Ba2PtSi in Amm2, (010) surface, 10.1 Å film
functional: r²SCAN
near-Fermi-level density of states (DOS, window half-width ≈ 0.2 eV): 0.721 states/eV per atom

orthorhombic ordered Cd0.75Zn0.25S0.25Se0.75 in Amm2, No. 38
functional: PET-OMat-S+D3(BJ) (machine-learned potential)
ΔEf: -0.58 eV atom⁻¹

rhombohedral MgSc2GeO6 in R3, No. 146, Sb-for-Ge substitution, x_Sb = 25%
functional: CAM-B3LYP
calculated HOMO-LUMO energy gap ΔEHL: 4.214 eV
net spin magnetisation per cell: 1 μ_B
largest local magnetic moment (spin contribution): 0.354 μ_B

tetragonal ordered Rb0.5K0.5Br0.5I0.5 in P4/mmm, No. 123, Te-for-I substitution, 1 in every 8 substituted
functional: r²SCAN
ΔE_sub: 2.64 eV

monoclinic Mg2C3 in C2/m, No. 12, Cd-for-Mg substitution, 1 in every 24 substituted
functional: PBEsol
ΔE_sub: 2.08 eV

delafossite YCuO2 in R-3m, Ca substituting for Y, 1 in 7
functional: GAM
net spin magnetisation per cell: 0.999 μ_B
largest local magnetic moment (spin contribution): 0.106 μ_B

Zr4Te3Se in Pm
functional: SevenNet-0 (machine-learned potential)
ΔEf: -0.93 eV atom⁻¹

cubic SrCaSn in F-43m, No. 216, (110) slab, t_film = 8.2 Å
functional: SCAN
remark: doubtful: it includes the strain energy of another functional's geometry
surface energy γ: 0.64 J m⁻²